Calculations on monoclinic CdNa₂SiSeTe₃ (Cm, No. 8) with HSE06 yield a calculated direct band gap of 1.480 eV.
Calculations on monoclinic PbCa₂Br₆ (C2/m, No. 12) with HSE06 yield a calculated direct band gap of 4.374 eV.
With N12-SX, we obtain for orthorhombic In₂RuFeSc₂ (Amm2, No. 38) (+3.6% uniaxial deformation along [100]) a calculated direct band gap of 0.846 eV.
Calculations on orthorhombic BaClBr (Pnma, No. 62) with DD-r2SCANH yield a calculated direct band gap of 7.696 eV.
Calculations on monoclinic In₂SSe₂ (C2/m, No. 12) with DD-RSH-CAM yield a calculated direct band gap of 1.500 eV.
Calculations on NaYSSe (R3m) with evGW0@PBEsol yield a calculated direct band gap of 4.384 eV.
Calculations on rhombohedral BaSrNBr (R3̄m, No. 166) with HSE06 yield a calculated direct band gap of 2.441 eV.
Calculations on K2BaTa2O7 (I4/mmm) with r2SCAN yield a calculated direct band gap of 2.926 eV.